Simulation summary

Crystal	Symmetry	System	Functional	Cell volume per atom [Å³ per atom]
zincblende aluminum monophosphide	F-43m	(001) plane strained biaxially by -1.6%	PET-OMat-S (machine-learned potential)	20.5